Calculated properties

monoclinic lanthanum scandium oxide (space group P2₁/m) | DFT-r2SCAN | electron band mass 0.77 m₀
tetragonal LiCu₂SbS₄ (space group I-42m) | HSEsol | electron band mass 0.26 m₀
orthorhombic Pb₂SO (space group Pmc2₁) | DFT (LDA) | electron band mass 0.39 m₀
trigonal In₂Al₄P₅As (space group P3m1) | r2SCAN+D3(BJ) | electron band mass 0.34 m₀
ScPdP (space group F-43m) | mBEEF | electron band mass 0.82 m₀
monoclinic BaAg₂SiSe₂Te₂ (space group C2) | DFT-r2SCAN | electron band mass 0.44 m₀
monoclinic MgSbSe₂Br (space group C2/m) | DFT-r2SCAN | electron band mass 0.34 m₀
CsAgO2 (space group C2/c) | AK13 (remark: doubtful) | electron band mass 3.00 m₀